Calculated properties

crystal, space group, case, theory, remark, result
ReCoB (rhenium cobalt boride), -, "thin (100)-oriented layer, t ≈ 8 Å, outermost Co atoms replaced with Pd", DFT-PBEsol, -, work function 5.3 eV
Zn4ZrSnSiGeN8, "P1, No. 1", -, DFT (LDA), doubtful: it includes the strain energy of another functional's geometry, energy of mixing from Zn4Sn2SiGeN8 and Zn4Zr2SiGeN8 in the P1 structure 0.452 meV/atom